DFT results

formula  system  theory  remark  result
clean Mo(110)  one impact of a neutral 50 eV Ar atom, incident at 55° from the normal, on a line that passes 1.26 Å from Mo at the top and 1.00 Å from Mo at the top, slab at 0 K, depths below the host's highest atom, negative above it  r2SCAN molecular dynamics  one trajectory, not a mean  depth coordinate of the projectile at time 78.8 fs -4.26 angstrom
Cl-terminated Si(111) (one Cl per surface Si atom)  one impact of a neutral 25 eV Ar atom, incident along the normal, aimed at a point 0.1 Å from the highest Si atom, on a line that passes 0.10 Å from Cl 2.1 Å above the top and 0.10 Å from Si at the top, slab at 0 K, depths below the host's highest atom, negative above it  r2SCAN molecular dynamics  one trajectory, not a mean  depth coordinate of the projectile at time 68.8 fs -3.80 angstrom; depth coordinate of the projectile at time 97.2 fs -4.33 angstrom; depth coordinate of the projectile at time 128.1 fs -4.90 angstrom
self-supported h-BN sheet one atomic layer thick  one impact of a neutral 5 eV H atom, incident along the normal, on a line that passes 0.71 Å from B at the top and 0.73 Å from N at the top, slab at 0 K, depths below the host's highest atom, negative above it  r2SCAN molecular dynamics  one trajectory, not a mean  depth coordinate of the projectile at time 0.3 fs -2.76 angstrom; depth coordinate of the projectile at time 2.3 fs -2.13 angstrom; depth coordinate of the projectile at time 4.4 fs -1.50 angstrom; depth coordinate of the projectile at time 6.7 fs -0.88 angstrom; depth coordinate of the projectile at time 8.5 fs -0.63 angstrom; depth coordinate of the projectile at time 11.5 fs -0.99 angstrom
GaN(0001), with three Cl for every four top Ga atoms  one impact of a neutral 25 eV Xe atom, incident along the normal, on a line that passes 1.42 Å from Cl 1.8 Å above the top and 0.16 Å from Ga 0.1 Å below the top, slab at 0 K, depths below the host's highest atom, negative above it  r2SCAN molecular dynamics  one trajectory, not a mean  depth coordinate of the projectile at time 1.3 fs -5.67 angstrom; depth coordinate of the projectile at time 11.6 fs -5.05 angstrom; depth coordinate of the projectile at time 22.3 fs -4.40 angstrom; depth coordinate of the projectile at time 33.1 fs -3.77 angstrom; depth coordinate of the projectile at time 46.7 fs -3.05 angstrom; depth coordinate of the projectile at time 62.3 fs -2.36 angstrom